harmonic transition-state theory on RPBE//rev-vdW-DF2 predicts that CHCN* dissociation into CH* and CN* on the Hf/N-terminated HfN(100) surface (remark: the barrier may be too low, as DFT didn't follow the whole path) has a log10 of the forward rate constant in s⁻¹ (200 °C) of -13.9, a log10 of the forward rate constant in s⁻¹ (300 °C) of -9.1, a log10 of the forward rate constant in s⁻¹ (400 °C) of -5.8 and a log10 of the backward rate constant in s⁻¹ (300 °C, per site at unit coverages) of 3.4.
harmonic transition-state theory on RPBE//rev-vdW-DF2 predicts that SiH3Br* dissociation to SiH3* + Br* at the (110) surface of molybdenum (remark: the path may rise further; it probably has a faster way to split; only an estimate, as no saddle converged) has a log10 of the forward rate constant in s⁻¹ (200 °C) of 10.2 and a log10 of the backward rate constant in s⁻¹ (300 °C, per site at unit coverages) of 2.3.
harmonic transition-state theory on optB88-vdW//rev-vdW-DF2 predicts that HCHO* → HCO* + H* on Ru(0001) at a DMBD precoverage of 1.3 nm⁻² (1.59 nm² cell, dmbd: 2,3-dimethylbutadiene) (remark: the same calculation in rev-vdW-DF2 missed its lab check on clean surfaces' barriers) has a log10 of the forward rate constant in s⁻¹ (200 °C) of 12.0, a log10 of the forward rate constant in s⁻¹ (300 °C) of 12.3 and a log10 of the forward rate constant in s⁻¹ (400 °C) of 12.5.
harmonic transition-state theory on rev-vdW-DF2 predicts that chd* → cyclo[CH2CHCHCHCHCH]* + H* on Rh(111) with 6.0 Cl nm⁻² preadsorbed (1.01 nm² cell, chd: 1,3-cyclohexadiene) (remark: this method missed its lab check on clean surfaces' barriers; the layer rearranges into a higher form than its reference, and a lower one may exist; may be too fast, as any rise to the separated fragments isn't counted) has a log10 of the forward rate constant in s⁻¹ (200 °C) of 11.7, a log10 of the forward rate constant in s⁻¹ (300 °C) of 11.9 and a log10 of the forward rate constant in s⁻¹ (400 °C) of 12.1.
harmonic transition-state theory on rev-vdW-DF2 predicts that the reaction Al(N(CH3)2)(iPr-amd)* → Al(iPr-amd)* + N(CH3)2* on Al-terminated NiAl(100) (iPr-amd: N,N'-diisopropylacetamidinate) (remark: this method missed its lab check on barriers) has a log10 of the forward rate constant in s⁻¹ (200 °C) of 3.2, a log10 of the forward rate constant in s⁻¹ (300 °C) of 4.8, a log10 of the forward rate constant in s⁻¹ (400 °C) of 5.9 and a log10 of the backward rate constant in s⁻¹ (300 °C, per site at unit coverages) of 2.1.
harmonic transition-state theory on rev-vdW-DF2 gives Al(CH3)3* → Al(CH3)2* + CH3* on Cl-precovered (6.6 nm⁻²) Al/Co-terminated CoAl(110) (0.91 nm² cell) (remark: this method missed its lab check on clean surfaces' barriers; the saddle has no imaginary mode on a rigid slab; the layer rearranges into a higher form than its reference, and a lower one may exist; DFT didn't follow the whole path) a log10 of the forward rate constant in s⁻¹ (200 °C) of 7.4, a log10 of the forward rate constant in s⁻¹ (300 °C) of 7.9, a log10 of the forward rate constant in s⁻¹ (400 °C) of 8.2 and a log10 of the backward rate constant in s⁻¹ (300 °C, per site at unit coverages) of 4.6.
harmonic transition-state theory on r2SCAN+rVV10//rev-vdW-DF2 predicts that Al(CH3)2Cl* → Al(CH3)Cl* + CH3* on Al-terminated θ-CuAl2(001) with 6.8 preadsorbed I atoms per nm² (1.46 nm² cell) (remark: the same calculation in rev-vdW-DF2 missed its lab check on clean surfaces' barriers; the saddle has no imaginary mode on a rigid slab; the surface itself rearranges; the layer rearranges into a higher form than its reference, and a lower one may exist; may be too fast, as any rise to the separated fragments isn't counted) has a log10 of the forward rate constant in s⁻¹ (200 °C) of -3.6, a log10 of the forward rate constant in s⁻¹ (300 °C) of -1.1, a log10 of the forward rate constant in s⁻¹ (400 °C) of 0.6 and a log10 of the reaction probability per collision from the gas (300 °C, if the layer doesn't block it) of -12.7.
harmonic transition-state theory on optB88-vdW//rev-vdW-DF2 predicts that the reaction CO* → C* + O* on Ru/Si-terminated CsCl-type RuSi(110) precovered with 6.2 CO per nm² (0.97 nm² cell) (remark: the same calculation in rev-vdW-DF2 missed its lab check on clean surfaces' barriers; the surface itself rearranges) has a log10 of the forward rate constant in s⁻¹ (200 °C) of -11.1, a log10 of the forward rate constant in s⁻¹ (300 °C) of -7.1, a log10 of the forward rate constant in s⁻¹ (400 °C) of -4.2, a log10 of the backward rate constant in s⁻¹ (300 °C, per site at unit coverages) of -2.6 and a log10 of the reaction probability per collision from the gas (300 °C, if the layer doesn't block it) of -11.9.
harmonic transition-state theory on r2SCAN+rVV10//rev-vdW-DF2 gives the reaction H2* + Cl* → HCl* + H* on Al/Cu-terminated η2-CuAl(001) (axes b < c < a) (remark: the same calculation in rev-vdW-DF2 missed its lab check on barriers) a log10 of the forward rate constant in s⁻¹ (200 °C, per site at unit coverages) of -8.0, a log10 of the forward rate constant in s⁻¹ (300 °C, per site at unit coverages) of -4.7, a log10 of the forward rate constant in s⁻¹ (400 °C, per site at unit coverages) of -2.4 and a log10 of the backward rate constant in s⁻¹ (300 °C, per site at unit coverages) of 9.0.
harmonic transition-state theory on optB88-vdW//rev-vdW-DF2 gives bond scission in adsorbed SiCl2CH2CHCH2 yielding SiClCH2CHCH2* + Cl* on the Ni/Si termination of NiSi(010) (Miller indices for b < a < c) (remark: the same calculation in rev-vdW-DF2 missed its lab check on barriers) a log10 of the forward rate constant in s⁻¹ (200 °C) of 9.5, a log10 of the forward rate constant in s⁻¹ (300 °C) of 10.1, a log10 of the forward rate constant in s⁻¹ (400 °C) of 10.5 and a log10 of the backward rate constant in s⁻¹ (300 °C, per site at unit coverages) of 8.5.
harmonic transition-state theory on optB88-vdW//rev-vdW-DF2 gives the reaction Al(CH3CH(CH2)CH3)2(iPr-amd)* → Al(CH3CH(CH2)CH3)2* + iPr-amd* on Al-terminated Ni2Al3(10-11) (iPr-amd: N,N'-diisopropylacetamidinate) (remark: the same calculation in rev-vdW-DF2 missed its lab check on barriers; the barrier may be far too high, as the path may not begin at the reactant's lowest pose) a log10 of the forward rate constant in s⁻¹ (200 °C) of 6.4, a log10 of the forward rate constant in s⁻¹ (300 °C) of 7.8, a log10 of the forward rate constant in s⁻¹ (400 °C) of 8.7, a log10 of the backward rate constant in s⁻¹ (300 °C, per site at unit coverages) of -0.1 and a log10 of the reaction probability per collision from the gas (300 °C) of 0.0.
harmonic transition-state theory on RPBE//rev-vdW-DF2 gives the reaction CHN(CH)CH2CH2N* → CHN(CH)CH2CHN* + H* on Co/Si-terminated CoSi2(110) a log10 of the forward rate constant in s⁻¹ (200 °C) of -1.9, a log10 of the forward rate constant in s⁻¹ (300 °C) of 0.7, a log10 of the forward rate constant in s⁻¹ (400 °C) of 2.5 and a log10 of the backward rate constant in s⁻¹ (300 °C, per site at unit coverages) of 9.5.
harmonic transition-state theory on r2SCAN+rVV10//rev-vdW-DF2 predicts that COH* dissociation to CO* + H* at the (100) surface of iridium (remark: the same calculation in rev-vdW-DF2 missed its lab check on barriers) has a log10 of the forward rate constant in s⁻¹ (200 °C) of 4.2, a log10 of the forward rate constant in s⁻¹ (300 °C) of 5.6, a log10 of the forward rate constant in s⁻¹ (400 °C) of 6.6 and a log10 of the backward rate constant in s⁻¹ (300 °C, per site at unit coverages) of -3.7.
harmonic transition-state theory on r2SCAN+rVV10//rev-vdW-DF2 predicts that CH3C(CH)O_ads → CH3C(C)O_ads + H_ads on aluminum-terminated RuAl(100) (remark: the same calculation in rev-vdW-DF2 missed its lab check on barriers) has a log10 of the forward rate constant in s⁻¹ (200 °C) of -2.0, a log10 of the forward rate constant in s⁻¹ (300 °C) of 0.5, a log10 of the forward rate constant in s⁻¹ (400 °C) of 2.3 and a log10 of the backward rate constant in s⁻¹ (300 °C, per site at unit coverages) of 2.8.
harmonic transition-state theory on RPBE//rev-vdW-DF2 gives H loss from adsorbed SiHCl3 to give SiCl3* and H* on Co/Si-terminated CoSi(100) with 20.5 atoms/nm² of predeposited Co (1.17 nm² cell) (remark: it may split as it lands; the path may rise further; only an estimate, as no saddle converged; may be too fast, as any rise to the separated fragments isn't counted; further bonds break past the saddle; the reactant is unbound in this method, so this means little) a log10 of the forward rate constant in s⁻¹ (200 °C) of 2.8, a log10 of the forward rate constant in s⁻¹ (300 °C) of 4.4 and a log10 of the forward rate constant in s⁻¹ (400 °C) of 5.5.
harmonic transition-state theory on rev-vdW-DF2 gives the reaction AlCpCl* → AlCl* + (Cp)* on Al/Rh-terminated RhAl(110) (remark: this method missed its lab check on barriers; an adsorbate's ring lies on the surface, and has nearly left its metal) a log10 of the forward rate constant in s⁻¹ (200 °C) of 10.4, a log10 of the forward rate constant in s⁻¹ (300 °C) of 11.0 and a log10 of the forward rate constant in s⁻¹ (400 °C) of 11.3.
harmonic transition-state theory on optB88-vdW//rev-vdW-DF2 predicts that the reaction AlH3(N(CH3)3)* → AlH3* + N(CH3)3* on Al-terminated γ-TiAl(110) precovered with 7.3 Br per nm² (1.37 nm² cell) (remark: the same calculation in rev-vdW-DF2 missed its lab check on clean surfaces' barriers; the surface itself rearranges; the layer rearranges into a lower form than its reference; an adsorbed state may be short-lived; it may split as it lands; the layer has a lower arrangement that the search missed; the barrier may be too high, as the path starts above the reactants' lowest state; the saddle has no imaginary mode on a rigid slab; counts from the reactant's rearranged layer; the top may be too high, as its layer is in a higher form than the reactant's; may include a further rebuilding of the surface; may be too fast, as any rise to the separated fragments isn't counted) has a log10 of the forward rate constant in s⁻¹ (200 °C) of 0.8, a log10 of the forward rate constant in s⁻¹ (300 °C) of 3.0 and a log10 of the forward rate constant in s⁻¹ (400 °C) of 4.5.
harmonic transition-state theory on r2SCAN+rVV10//rev-vdW-DF2 predicts that the reaction CoCp(CO)2* + O* → Co(CO)2* + cyclo[CH(O)CHCHCHCH]* on Co(0001) (remark: the same calculation in rev-vdW-DF2 missed its lab check on barriers; its magnetic state may differ from rev-vdW-DF2's; the path may rise further; a lower path, on which other bonds change too, may exist; only an estimate, as no saddle converged) has a log10 of the forward rate constant in s⁻¹ (200 °C, per site at unit coverages) of -16.0, a log10 of the forward rate constant in s⁻¹ (300 °C, per site at unit coverages) of -11.1, a log10 of the forward rate constant in s⁻¹ (400 °C, per site at unit coverages) of -7.6 and a log10 of the backward rate constant in s⁻¹ (300 °C, per site at unit coverages) of -4.7.
harmonic transition-state theory on r2SCAN+rVV10//rev-vdW-DF2 gives the reaction Ir(CH3C(O)CHC(CH2)O)(acac)* → Ir(acac)* + CH3C(O)CHC(CH2)O* on Si-terminated IrSi(011) (axes b < a < c) (acac: acetylacetonate) (remark: the same calculation in rev-vdW-DF2 missed its lab check on barriers; the barrier may be far too high, as the path may not begin at the reactant's lowest pose) a log10 of the forward rate constant in s⁻¹ (200 °C) of 1.0.
harmonic transition-state theory on optB88-vdW//rev-vdW-DF2 predicts that the reaction dmap* + HI* → Hdmap* + I* on Cu(111) (Hdmap: 1-dimethylamino-2-propanol, dmap: 1-dimethylamino-2-propoxide) (remark: the same calculation in rev-vdW-DF2 missed its lab check on barriers; a lower path, on which other bonds change too, may exist) has a log10 of the forward rate constant in s⁻¹ (200 °C, per site at unit coverages) of 8.4, a log10 of the forward rate constant in s⁻¹ (300 °C, per site at unit coverages) of 9.0, a log10 of the forward rate constant in s⁻¹ (400 °C, per site at unit coverages) of 9.5 and a log10 of the backward rate constant in s⁻¹ (300 °C, per site at unit coverages) of -1.1.
harmonic transition-state theory on optB88-vdW//rev-vdW-DF2 gives the reaction Sc(CH3NCH2)(N(CH3)2)2* → Sc(N(CH3)2)2* + CH3NCH2* on Sc/Si-terminated ScSi(010) (axes c < a < b) (remark: the same calculation in rev-vdW-DF2 missed its lab check on barriers; further bonds break past the saddle) a log10 of the forward rate constant in s⁻¹ (200 °C) of -5.0, a log10 of the forward rate constant in s⁻¹ (300 °C) of -1.6, a log10 of the forward rate constant in s⁻¹ (400 °C) of 0.7 and a log10 of the backward rate constant in s⁻¹ (300 °C, per site at unit coverages) of 12.0.